Calculated properties

We ran optB88-vdW on tetragonal YSc$_2$In$_3$N$_6$ [No. 107] (remark: doubtful: it includes the strain energy of another functional's geometry) and found that its energy relative to the P4mm order with 40% unlike pairs is -5.509 meV/atom.